Calculated properties

Compound; Space group; System; Method; Remark; Result
tetragonal BaPd2Ag4(100) surface; I4/mmm; d_slab = 3.5 Å; LDA; -; density of states within about 0.2 eV of the Fermi energy 0.766 states/eV per atom
CaPdIn2; -; (001) slab, t ≈ 8 Å, outermost In atoms replaced with Sn; HSE06; -; density of states within about 0.2 eV of the Fermi energy 0.530 states/eV per atom
FeCu2Al4; R-3m; (0001) surface, 6.6 Å film; MS-B86bl; -; "density of states within about 0.2 eV of the Fermi energy 0.353 states/eV per atom; spin polarisation in the vicinity of the Fermi level 33.35 %; highest spin moment of any atom 1.024 Bohr magnetons"
Mg2LaAs2; -; (10-11) slab, roughly 10 angstroms thick, using the ordered phase's crystallographic axes; HSE06; -; density of states within about 0.2 eV of the Fermi energy 0.412 states/eV per atom
SnAu; Pm-3m; (110) surface, 9.9 Å film; HSE06; -; density of states within about 0.2 eV of the Fermi energy 0.332 states/eV per atom
trigonal Co3PdNi2(11-20) surface; P3m1; d_slab = 7.6 Å; PBEsol; -; "density of states within about 0.2 eV of the Fermi energy 1.147 states/eV per atom; spin polarisation in the vicinity of the Fermi level -74.80 %; highest spin moment of any atom 1.992 Bohr magnetons"
Fe2PdNi6; -; (001) slab, roughly 7 angstroms thick, using the ordered phase's crystallographic axes; PBEsol; -; "density of states within about 0.2 eV of the Fermi energy 1.354 states/eV per atom; spin polarisation in the vicinity of the Fermi level -72.60 %; highest spin moment of any atom 2.849 Bohr magnetons"
tetragonal Ta8Ni(110) surface; I4/mmm; d_slab = 13.5 Å; HSE06; -; density of states within about 0.2 eV of the Fermi energy 0.852 states/eV per atom
HfAgZn; -; (10-10) slab, slab thickness of about 13 Å, indexed in the ordered cell, Ag atoms nearest the surface replaced with Au; r²SCAN; -; density of states within about 0.2 eV of the Fermi energy 0.576 states/eV per atom
tetragonal TiTa4Mo5(101) surface; P4/mmm; d_slab = 9.4 Å; r²SCAN+SOC; doubtful; density of states within about 0.2 eV of the Fermi energy 0.843 states/eV per atom
rhombohedral Ba4Zn2In(0001) surface; R-3m; d_slab = 9.3 Å; HSE06; -; density of states within about 0.2 eV of the Fermi energy 0.697 states/eV per atom
tetragonal YTe2(100) surface; P4/nmm; d_slab = 15.3 Å; HSE12s; doubtful; density of states within about 0.2 eV of the Fermi energy 0.248 states/eV per atom
monoclinic PtTa2S6; C2/m; nanosheet, thickness of 2 layers; rVV10; -; density of states within about 0.2 eV of the Fermi energy 0.132 states/eV per atom
Mo2VO6; P42/mnm; (001) surface, 4.2 Å film; PBEsol; -; "density of states within about 0.2 eV of the Fermi energy 0.438 states/eV per atom; spin polarisation in the vicinity of the Fermi level -23.34 %; highest spin moment of any atom 0.391 Bohr magnetons"
Sc3Ta2NbC6; -; (010) slab, thickness ≈ 14 Å, indexed as {11-20} in the underlying hexagonal cell, Hf substituted for the outermost Sc; BEEF-vdW; -; density of states within about 0.2 eV of the Fermi energy 0.294 states/eV per atom
orthorhombic Nb5Ru6Pd(001) surface; Immm; d_slab = 6.4 Å; LDA; -; density of states within about 0.2 eV of the Fermi energy 1.069 states/eV per atom